{"compound": "4H-SiC", "space_group": "P63mc", "system": "Cl on C's site next to Ti on Si's site, 4H polytype, charge +1, spin 1, on the quasi-cubic site of C and the quasi-cubic site of Si, about Cs symmetry, nucleus: Si with 4 C at 1.88 to 1.90 Å, 5.68 Å from the atom with the most spin", "method": "r2SCAN on HSE06 geometries", "remark": "the ground state is unsure; the isotropic part lacks core polarization", "²⁹Si isotropic hyperfine coupling constant [MHz]": -42.9, "b(²⁹Si) (A∥ = a + 2b) [MHz]": -1.02}
{"compound": "beta-Si3N4", "space_group": "P63/m", "system": "Y on Si's site, charge -2, spin 1/2, about Cs symmetry, nucleus: Si with 4 N at 1.72 to 1.73 Å, 7.54 Å from the atom with the most spin", "method": "r2SCAN on HSE06 geometries", "remark": "this charge is never the stable one; the isotropic part lacks core polarization", "²⁹Si isotropic hyperfine coupling constant [MHz]": -12.1, "b(²⁹Si) (A∥ = a + 2b) [MHz]": -0.61}
{"compound": "sinoite (disilicon dinitride oxide)", "system": "Cr at the Si position, charge 0, spin 1, about C1 symmetry, nucleus: Si with 1 O at 1.62 Å and 3 N at 1.72 Å, 3.06 Å from the atom with the most spin", "method": "r2SCAN on HSE06 geometries", "remark": "the isotropic part lacks core polarization", "²⁹Si isotropic hyperfine coupling constant [MHz]": -13.3, "b(²⁹Si) (A∥ = a + 2b) [MHz]": -1.18}
{"compound": "diamond cubic Si", "space_group": "Fd-3m", "system": "Al on Si's site next to Te on Si's site, charge 0, spin 1/2, about C3v symmetry, nucleus: Si with 4 Si at 2.35 to 2.36 Å, 5.76 Å from the atom with the most spin, mean of 6 alike", "method": "r2SCAN on HSE06 geometries", "remark": "the cell is far too small for this state; the isotropic part lacks core polarization", "²⁹Si isotropic hyperfine coupling constant [MHz]": -20.8, "b(²⁹Si) (A∥ = a + 2b) [MHz]": -0.39}
{"compound": "zincblende Si0.5Ge0.5", "space_group": "F-43m", "system": "Zn interstitial, an ordered alloy, charge +1, spin 1/2, about Td symmetry, nucleus: Si with 4 Ge at 2.41 to 2.47 Å and 1 Zn at 2.50 Å, 2.5 Å from the atom with the most spin, mean of 4 alike", "method": "PBEsol on HSE06 geometries", "remark": "another electronic state than HSE06's; not a gapped ground state in this method; the isotropic part lacks core polarization", "²⁹Si isotropic hyperfine coupling constant [MHz]": 0.05, "b(²⁹Si) (A∥ = a + 2b) [MHz]": -0.07}
{"compound": "quartz (silicon dioxide)", "space_group": "P3221", "system": "Zr-O pair (Zr_Si–O_i), charge +1, spin 1/2, about C1 symmetry, nucleus: Si with 4 O at 1.60 to 1.63 Å, 4.16 Å from the atom with the most spin", "method": "HSE06", "remark": "the isotropic part lacks core polarization", "²⁹Si isotropic hyperfine coupling constant [MHz]": -0.08, "b(²⁹Si) (A∥ = a + 2b) [MHz]": -0.22}
{"compound": "hafnon (hafnium orthosilicate)", "system": "Si-Si pair (Si_Hf–Si_Hf), charge +2, spin 1, about C1 symmetry, nucleus: Si with 4 O at 1.60 to 1.71 Å, part of the defect, 7.06 Å from the atom with the most spin", "method": "DD-PBE0 on HSE06 geometries", "remark": "the isotropic part lacks core polarization", "²⁹Si isotropic hyperfine coupling constant [MHz]": -0.01, "b(²⁹Si) (A∥ = a + 2b) [MHz]": -0.05}
{"compound": "o-hafnia", "space_group": "Pca21", "system": "Si-Si pair (Si_Hf–Si_Hf), charge -1, spin 1/2, about C1 symmetry, nucleus: Si with 3 O at 1.65 to 1.69 Å, part of the defect and with the most spin", "method": "HSE06", "remark": "this charge is never the stable one; the electron may be partly the host's own; the isotropic part lacks core polarization", "²⁹Si isotropic hyperfine coupling constant [MHz]": -1513, "b(²⁹Si) (A∥ = a + 2b) [MHz]": -60.3}